Calculated properties

[r²SCAN] Si substituting for Ti at the (131) twin boundary in C54 TiSi2, substituting for Ti 0.8 Å from the boundary plane, one antisite atom per 0.73 nm², with a the shortest axis and c the longest (remark: not checked against measurements): segregation energy relative to a substitutional site in bulk TiSi2 (negative = favorable segregation) = -0.49 eV
[r²SCAN] P substituting for Ti at the coincidence interface of C54 TiSi2(001) with Si-terminated 3C-SiC(111), substituting for Ti 0.9 Å from the interface plane, one solute atom per 0.59 nm², matched at 3:7 surface cells, rotated by 10.7°, SiC strained by 1.6% and 1%, with a the shortest axis and c the longest (remark: not checked against measurements; an idealized interface, with no sites tried inside the SiC; the two sides sheared, so it depends on the coverage; the solute relaxes over 1 Å off that site): segregation energy relative to a substitutional site in bulk TiSi2 (negative = favorable segregation) = -2.46 eV